Compound & Space group & System & Theory & Remark & Result & lab value \\
\hline
zinc-blende ZnS & - & - & revPBE & doubtful: it includes the strain energy of another functional's geometry & formation energy -0.78 eV/atom & formation enthalpy -203 kJ/mol (zinc blende, 298 K) \\
KHAs2O6 & P21/c & biaxial ε∥ = +2.4%, (100) plane & DFT-PBE & - & lattice constant a 6.093 Å; lattice constant b 10.06 Å; lattice constant c 9.581 Å; density 3.249 g/cm³; mean distance to the nearest neighbour 1.708 Å; shortest distance from O to its first shell of neighbours 1.011 Å & - \\
InAuB2C2 & P-3m1 & - & r²SCAN+rVV10 & - & density of states within about 0.2 eV of the Fermi level 0.186 states/eV per atom & - \\
Zr3Ge3N8 & R3 & - & DFT-PBE & - & mean electron effective mass 1.88 m_e & - \\
Sn2Si2CGe3 & R3m & - & GFN1-xTB (tight binding) & - & volume 21.9 Å³/atom & - \\
Ta3SbO10 & Pm & - & MACE-MPA-0 (machine-learned potential) & - & shear modulus (Hill average) 27.20 GPa; Young's modulus (Hill average) 64.15 GPa; Poisson's ratio (Hill average) 0.179; longitudinal speed of sound in a polycrystal 3.485 km/s; transverse speed of sound in a polycrystal 2.179 km/s; elastic Debye temperature 277.5 K & - \\
BaAg5 & P6/mmm & - & DFT (r2SCAN) & - & density 8.235 g/cm³; mean distance to the nearest neighbour 2.929 Å; lattice constant a 5.895 Å; lattice constant c 4.533 Å; mean distance from the Ag site to its first shell of neighbours 2.872 Å & a = 5.71, c = 4.64 Å (D2d) \\
TiMoN2 & Pmm2 & - & SevenNet-l3i5 (machine-learned potential) & - & volume 10.2 Å³/atom & - \\
h-BN & - & +1.8% [1-100]/[11-20] shear strain & MS2 & - & calculated band gap 3.95 eV & unstrained BN (hexagonal, P63/mmc): band gap 6.4 eV (approximate) \\
LaY3Pt4Bi4 & Cm & biaxial ε∥ = +1.2%, (001) plane & DFT-PBEsol & - & energy relative to the unstrained cell 3.468 meV/atom; mean in-plane stress, positive in tension 1.855 GPa & - \\
Ge3Si3N8 & R3 & - & DFT-PBEsol & - & lattice constant a 9.373 Å; lattice constant c 5.755 Å; density 4.712 g/cm³; mean distance to the nearest neighbour 1.765 Å & - \\
CoCuSi2 & Pmc21 & - & WC & - & density of states within about 0.2 eV of the Fermi level 0.302 states/eV per atom & - \\